First-principles data

Calculations on chalcopyrite zinc tin phosphide [I$\bar{4}$2d] with DFT-HSE06 yield a calculated direct gap E$_g$,dir of 1.700 eV. As measured, ZnSnP2 (I-42d) has a band gap of 1.66 eV (chalcopyrite, at Γ).